compound, space group, theory, CIE 1976 lightness, CIELAB a*, CIELAB b*, chroma C*
Ag4Au4Ga, I4/mmm, r²SCAN, 90, 0.00, 17, 17
CaLaIrCu, Amm2, r²SCAN, 76, -1, -1, 1